{"formula": "NaKSeO4", "sg": "I-4", "xc": "SevenNet-0 (machine-learned potential)", "Voigt–Reuss–Hill shear modulus [GPa]": 6.61, "Hill Young's modulus EH [GPa]": 18.09, "elastic stiffness coefficient c11 [GPa]": 38.14, "elastic stiffness coefficient c12 [GPa]": 18.17, "elastic stiffness coefficient c13 [GPa]": 18.50, "elastic stiffness coefficient c33 [GPa]": 25.08}
{"formula": "RbInBr3", "sg": "Imm2", "xc": "PET-OMat-S+D3(BJ) (machine-learned potential)", "Voigt–Reuss–Hill shear modulus [GPa]": 3.41, "Hill Young's modulus EH [GPa]": 9.00, "ω_max(Γ) of the simulation cell [cm⁻¹]": 222.9, "Poisson's ratio (Voigt–Reuss–Hill average)": 0.319, "speed of sound (longitudinal, polycrystalline) [km s⁻¹]": 1.873, "S-wave velocity of the polycrystalline material [km s⁻¹]": 0.966}
{"formula": "Hf2N2O", "sg": "I4/mmm", "xc": "r2SCAN", "Voigt–Reuss–Hill shear modulus [GPa]": 46.05, "Hill Young's modulus EH [GPa]": 126.9, "elastic stiffness coefficient c11 [GPa]": 215.2, "elastic stiffness coefficient c12 [GPa]": 151.4, "elastic stiffness coefficient c13 [GPa]": 137.2}
{"formula": "ordered MnAl1.5In0.5", "sg": "Fmmm", "xc": "HSE06", "remark": "doubtful", "Voigt–Reuss–Hill shear modulus [GPa]": 40.52, "Hill Young's modulus EH [GPa]": 98.75, "ω_max(Γ) of the simulation cell [cm⁻¹]": 347.7, "ΔE_mix vs. P4/mmm MnAl2 and P4/mmm MnIn2 [meV atom⁻¹]": 47.72, "Poisson's ratio (Voigt–Reuss–Hill average)": 0.218, "speed of sound (longitudinal, polycrystalline) [km s⁻¹]": 5.084}
{"formula": "CaIn3", "sg": "Pm-3m", "xc": "MACE-MPA-0 (machine-learned potential)", "Voigt–Reuss–Hill shear modulus [GPa]": 18.09, "Hill Young's modulus EH [GPa]": 45.20, "elastic stiffness coefficient c11 [GPa]": 50.32, "elastic stiffness coefficient c12 [GPa]": 19.94, "elastic stiffness coefficient c44 [GPa]": 20.32, "Poisson's ratio (Voigt–Reuss–Hill average)": 0.249}
{"formula": "Ti6Mn4FeRu", "sg": "I4/mmm", "xc": "PET-OMat-S (machine-learned potential)", "Voigt–Reuss–Hill shear modulus [GPa]": 66.53, "Hill Young's modulus EH [GPa]": 176.3, "ω_max(Γ) of the simulation cell [cm⁻¹]": 309.1, "ΔE_mix vs. P4/mmm Ti3Mn2Fe and P4/mmm Ti3Mn2Ru [meV atom⁻¹]": 3.293, "Poisson's ratio (Voigt–Reuss–Hill average)": 0.325, "speed of sound (longitudinal, polycrystalline) [km s⁻¹]": 6.132}
{"formula": "CrRh", "sg": "P4/mmm", "xc": "MACE-MPA-0 (machine-learned potential)", "Voigt–Reuss–Hill shear modulus [GPa]": 125.7, "Hill Young's modulus EH [GPa]": 307.3, "elastic stiffness coefficient c11 [GPa]": 353.0, "elastic stiffness coefficient c12 [GPa]": 31.02, "elastic stiffness coefficient c13 [GPa]": 139.5, "elastic stiffness coefficient c33 [GPa]": 360.0}
{"formula": "Ti2RhSi2", "sg": "P4/mbm", "xc": "PET-OMat-S (machine-learned potential)", "Voigt–Reuss–Hill shear modulus [GPa]": 103.8, "Hill Young's modulus EH [GPa]": 258.2, "elastic stiffness coefficient c11 [GPa]": 325.2, "elastic stiffness coefficient c12 [GPa]": 124.5, "elastic stiffness coefficient c13 [GPa]": 102.8, "elastic stiffness coefficient c33 [GPa]": 227.8}